Simulation summary

HfSiO₄ (P3̄m1) by PBE+U => directional harmonic mean hole mass ⟨1/mh*⟩⁻¹ 1.374 m0
minium (Pb₃O₄), uniaxially strained by -2% along [100] by GGA-PBEsol => directional harmonic mean hole mass ⟨1/mh*⟩⁻¹ 1.095 m0, E_strain -0.002 meV/atom, uniaxial stress (+ tensile, − compressive) 0.020 GPa
indium gallium oxide (In₃GaO₆) (R3), -1.2% (112̄0) biaxial strain by GGA-PBEsol (remark: doubtful) => directional harmonic mean hole mass ⟨1/mh*⟩⁻¹ 1.683 m0
scandium yttrium aluminum nitride (ScYAlN₃) (P3m1) by rev-vdW-DF2 => directional harmonic mean hole mass ⟨1/mh*⟩⁻¹ 1.969 m0
Si₂GeO₆ (C2), uniaxial [010] strain of +1%, laterally clamped by optB88-vdW (remark: doubtful) => directional harmonic mean hole mass ⟨1/mh*⟩⁻¹ 3.572 m0
PbZrO3 (Amm2), +1% uniaxial strain along [010] by GGA-PBE => directional harmonic mean hole mass ⟨1/mh*⟩⁻¹ 0.622 m0, E_strain 0.727 meV/atom, uniaxial stress (+ tensile, − compressive) 1.693 GPa
barium aluminum titanium oxide (BaAl₂TiO₆) (P4/mmm) by r²SCAN => directional harmonic mean hole mass ⟨1/mh*⟩⁻¹ 1.893 m0
indium gallium nitride (InGa₂N₃) (I4̄m2), uniaxial [001] strain of +2%, laterally clamped by LDA => directional harmonic mean hole mass ⟨1/mh*⟩⁻¹ 0.192 m0
cadmium lanthanum scandium oxide (CdLaScO₄) (I4mm) by GGA-PBE => directional harmonic mean hole mass ⟨1/mh*⟩⁻¹ 1.134 m0
CaTeO₄ (Cmcm) by GGA-PBEsol => directional harmonic mean hole mass ⟨1/mh*⟩⁻¹ 3.032 m0, arithmetic mean of the Voigt and Reuss shear moduli 20.79 GPa, VRH-averaged elastic modulus E 54.64 GPa, ν (Hill average) 0.314, polycrystalline longitudinal elastic wave velocity vl 4.257 km/s
magnesium cadmium zinc oxide (MgCd₂ZnO₄) (P3m1) by r²SCAN => directional harmonic mean hole mass ⟨1/mh*⟩⁻¹ 0.549 m0
scandium aluminum nitride (ScAl₃N₄) (Cm), under biaxial strain of +2% in the (100) plane, other dimensions fixed by r²SCAN => directional harmonic mean hole mass ⟨1/mh*⟩⁻¹ 2.612 m0, E_strain 12.26 meV/atom, mean in-plane normal stress in the tension-positive convention 8.584 GPa
manganese chloride (MnCl₂) (C2/m), -2% (001) biaxial strain by rev-vdW-DF2 (remark: doubtful) => directional harmonic mean hole mass ⟨1/mh*⟩⁻¹ 1.688 m0
Al₄TeSeS₂ (P3m1) by LDA => directional harmonic mean hole mass ⟨1/mh*⟩⁻¹ 0.296 m0
Zr₃N₂O₃ (Cmc2₁), -0.75% (001) biaxial strain by AM05 (remark: doubtful) => directional harmonic mean hole mass ⟨1/mh*⟩⁻¹ 1.807 m0
MgGeSn2O6 (R3) by GGA-PBE => directional harmonic mean hole mass ⟨1/mh*⟩⁻¹ 1.990 m0
yttrium molybdenum oxide (Y₆MoO₁₂) (R3̄) by GGA-PBEsol => directional harmonic mean hole mass ⟨1/mh*⟩⁻¹ 2.293 m0
lithium copper hydride (LiCuH₂) (R3̄m), initial structure: C2/m by optB88-vdW => directional harmonic mean hole mass ⟨1/mh*⟩⁻¹ 0.188 m0
barium strontium titanium oxide (BaSr₂Ti₃O₉) (P3̄m1), under biaxial strain of +1% in the (0001) plane, other dimensions fixed by mBJ => directional harmonic mean hole mass ⟨1/mh*⟩⁻¹ 1.389 m0
B₁₂GeC₂ (Cm), uniaxially strained by +1.2% along [001] by GLLB-SC (remark: doubtful) => directional harmonic mean hole mass ⟨1/mh*⟩⁻¹ 0.809 m0
cesium silver tantalum sulfide (Cs₂AgTaS₄) (Fddd), uniaxially strained by -1.5% along [100] by AM05 => directional harmonic mean hole mass ⟨1/mh*⟩⁻¹ 1.696 m0, E_strain 1.236 meV/atom, uniaxial stress (+ tensile, − compressive) -0.832 GPa
Al₂BN₃ (P3m1), at 2 gigapascals by r²SCAN => directional harmonic mean hole mass ⟨1/mh*⟩⁻¹ 0.802 m0
PbSi5N8 (F-43m) by revPBE => directional harmonic mean hole mass ⟨1/mh*⟩⁻¹ 0.969 m0
SiSn (F4̄3m), uniaxially strained by +2% along [111] by rSCAN => directional harmonic mean hole mass ⟨1/mh*⟩⁻¹ 0.098 m0, E_strain 4.105 meV/atom, uniaxial stress (+ tensile, − compressive) 2.393 GPa
Ba3B2As4 (P212121), at 8 GPa by r²SCAN => directional harmonic mean hole mass ⟨1/mh*⟩⁻¹ 1.392 m0
4H-GeC, -2% (0001) biaxial strain by r²SCAN => directional harmonic mean hole mass ⟨1/mh*⟩⁻¹ 0.445 m0, E_strain 16.12 meV/atom, mean in-plane normal stress in the tension-positive convention -11.22 GPa
GeSb2S4 (R3m), -1% uniaxial strain along [0001] by LDA (remark: doubtful: the gap is so narrow that the bands may be inverted) => directional harmonic mean hole mass ⟨1/mh*⟩⁻¹ 0.118 m0
YbZnS2 (R-3m) by GGA-PBE (remark: 4f levels left out) => directional harmonic mean hole mass ⟨1/mh*⟩⁻¹ 0.512 m0
elpasolite Cs2LiYCl6 (Fm-3m) by r²SCAN (remark: doubtful) => directional harmonic mean hole mass ⟨1/mh*⟩⁻¹ 1.614 m0
Sc4InAl3N8 (C2/m), +1% uniaxial strain along [100] by GGA-PBE => directional harmonic mean hole mass ⟨1/mh*⟩⁻¹ 0.457 m0, E_strain 0.782 meV/atom, uniaxial stress (+ tensile, − compressive) 2.300 GPa
LaHfNO₂ (Pmma), using the LaTiNO₂ cell parameters by GGA-PBE => directional harmonic mean hole mass ⟨1/mh*⟩⁻¹ 0.554 m0
Ba3ZrHf2O9 (P4/mmm) by GGA-PBEsol (remark: doubtful) => directional harmonic mean hole mass ⟨1/mh*⟩⁻¹ 1.151 m0